{"formula": "SrIrGe3", "sg": "I4mm", "xc": "PBEsol+SOC", "bulk resistivity at room temperature [μΩ·cm]": 29.0}
{"formula": "TiP-type HfP", "xc": "r2SCAN", "bulk resistivity at room temperature [μΩ·cm]": 28.0}